DFT results

Mo(N(CH3)2)4* → Mo(N(CH3)2)3* + N(CH3)2* on Al-precovered Mo(321) (5.4 Al nm⁻²), A = 1.67 nm²; rev-vdW-DF2 (remark: this method missed its lab check on clean surfaces' barriers); activation barrier from the adsorbed reactant: 0.14 eV; energy of the transition state relative to the gas-phase reactant: -2.62 eV
the reaction Ir(MeCp)(cod)* → Ir(cod)* + (MeCp)* on Ir(211) precovered with 7.7 O per nm², 1.82 nm² cell, cod: 1,5-cyclooctadiene; r2SCAN+rVV10//rev-vdW-DF2 (remark: the same calculation in rev-vdW-DF2 missed its lab check on clean surfaces' barriers; an adsorbed state may be short-lived; the top lies below the separated reactants or products); activation barrier from the adsorbed reactant: -0.15 eV
reaction Ni(dmap)2* → Ni(CH3N(CH3)CH2C(CH3)O)(dmap)* + H* on Al/Ni-terminated NiAl(110) precovered with 21.9 Ni per nm², 1.64 nm² cell, dmap: 1-dimethylamino-2-propoxide; r2SCAN+rVV10//rev-vdW-DF2 (remark: the same calculation in rev-vdW-DF2 missed its lab check on clean surfaces' barriers; may include the slab's own magnetism); activation barrier from the adsorbed reactant: 1.05 eV; energy of the transition state relative to the gas-phase reactant: -2.60 eV
reaction Rh(C2H4)2(Cp)* → Rh(cyclo[CCHCHCHCH])(C2H4)2* + H* on Rh(100); r2SCAN+rVV10//rev-vdW-DF2 (remark: the same calculation in rev-vdW-DF2 missed its lab check; an adsorbate's ring lies on the surface, and has nearly left its metal; the barrier may be far too high, as the path may not begin at the reactant's lowest pose); activation barrier from the adsorbed reactant: 0.38 eV
the reaction SiI2OH* → SiIOH* + I* on Mo/Si-terminated tetragonal MoSi2(110); optB88-vdW//rev-vdW-DF2 (remark: the same calculation in rev-vdW-DF2 missed its lab check; the top lies below the separated reactants or products); activation barrier from the adsorbed reactant: 0.07 eV
CCCC(CF)O(ads) → CCCC(C)O(ads) + F(ads) on Al/Cu-terminated η2-CuAl(001) in the b < c < a axis setting; rev-vdW-DF2 (remark: this method missed its lab check; the surface itself rearranges); activation barrier from the adsorbed reactant: 0.39 eV
AlCp(CH3CH(CH2)CH3)2(ad) → Al(CH3CH(CH2)CH3)2(ad) + Cp(ad) on RuAl(110) (Al/Ru-terminated); rev-vdW-DF2 (remark: this method missed its lab check; an adsorbate's ring lies on the surface, and has nearly left its metal); activation barrier from the adsorbed reactant: 0.32 eV
H2O* → OH* + H* on Cp-precovered Ru(0001) (1.9 Cp/nm²), A = 1.59 nm²; r2SCAN+rVV10//rev-vdW-DF2 (remark: the same calculation in rev-vdW-DF2 missed its lab check on clean surfaces' barriers); activation barrier from the adsorbed reactant: 0.64 eV; reverse activation barrier from the separately adsorbed products: 1.27 eV
the reaction Si2Cl6* → 2 SiCl3* on Si-terminated TaSi2(10-12) precovered with 15.7 F per nm², 1.53 nm² cell; rev-vdW-DF2 (remark: this method missed its lab check on clean surfaces' barriers; the surface itself rearranges; the layer rearranges into a lower form than its reference; the layer has a lower arrangement that the search missed; the barrier may be far too high, as the path may not begin at the reactant's lowest pose; counts from the reactant's rearranged layer; the top may be too high, as its layer is in a higher form than the reactant's; the search may have missed a lower arrangement of the layer; may include a further rebuilding of the surface; further bonds break past the saddle); activation barrier from the adsorbed reactant: 4.19 eV
Hf(CH2)(CH3)* → Hf(CH3)* + CH2* on the Si-terminated HfSi(210) surface (b < c < a); r2SCAN+rVV10//rev-vdW-DF2 (remark: the same calculation in rev-vdW-DF2 missed its lab check); activation barrier from the adsorbed reactant: 1.35 eV
Al(CH3)2F* dissociation into Al(CH3)F* and CH3* on Pt(111); rev-vdW-DF2 (remark: this method missed its lab check; a bond is so stretched that an adsorbate may be little more than its pieces; further bonds break past the saddle); activation barrier from the adsorbed reactant: 0.07 eV
elementary step *Ti(CH3)Cl3 → *Ti(CH3)Cl2 + *Cl on the Si/Ti-terminated (131) facet of TiSi2 (C54 structure, a < b < c); r2SCAN+rVV10//rev-vdW-DF2 (remark: the same calculation in rev-vdW-DF2 missed its lab check; the barrier may be too low, as DFT didn't follow the whole path; it probably has a faster way to split); activation barrier from the adsorbed reactant: 0.13 eV; energy of the transition state relative to the gas-phase reactant: -3.11 eV
the reaction CH3OH* → CH2OH* + H* on Al-terminated Ni2Al3(10-11); optB88-vdW//rev-vdW-DF2 (remark: the same calculation in rev-vdW-DF2 missed its lab check); activation barrier from the adsorbed reactant: 1.43 eV; energy of the transition state relative to the gas-phase reactant: 0.47 eV
SiH2Cl2* → SiH2Cl* + Cl* on δ-Ni2Si(100) (axes b < a < c), Ni termination, 22.9 Ni per nm² precoverage, A = 1.05 nm²; rev-vdW-DF2 (remark: this method missed its lab check on clean surfaces' barriers; an adsorbed state may be short-lived; it may split as it lands; the path may rise further; only an estimate, as no saddle converged; further bonds break past the saddle); activation barrier from the adsorbed reactant: 0.03 eV
formation of CH3* and N* from adsorbed CH3N on (010)-oriented ScSi with Sc/Si surface termination (Miller indices for c < a < b); RPBE//rev-vdW-DF2; activation barrier from the adsorbed reactant: 1.49 eV
reaction Zr(MeCp)2(CH3)* → Zr(MeCp)(CH3)* + (MeCp)* on Si-terminated ZrSi2(021) (axes c < a < b); r2SCAN+rVV10//rev-vdW-DF2 (remark: the same calculation in rev-vdW-DF2 missed its lab check; DFT didn't follow the whole path; further bonds break past the saddle); activation barrier from the adsorbed reactant: 1.04 eV